First-principles data

## aluminum nitride (AlN), Ge–vacancy complex (Ge_Al–V_N), charge -3, spin 1/2, about Cs symmetry, nucleus: Al with 4 N at 1.83 to 2.02 Å, 2.77 Å from the atom with the most spin
r²SCAN on HSE06 geometries results
remark: the isotropic part lacks core polarization
isotropic hyperfine parameter a for ²⁷Al: -5.48 MHz
²⁷Al anisotropic hyperfine constant b (A∥ = a + 2b): 0.21 MHz

## corundum (alumina), Al-site Na (Na_Al), charge 0, spin 1, about C1 symmetry, nucleus: Al with 6 O at 1.83 to 2.00 Å, 1.86 Å from the atom with the most spin, mean of 2 alike
r²SCAN on HSE06 geometries results
remark: the isotropic part lacks core polarization
isotropic hyperfine parameter a for ²⁷Al: -8.28 MHz
²⁷Al anisotropic hyperfine constant b (A∥ = a + 2b): 0.40 MHz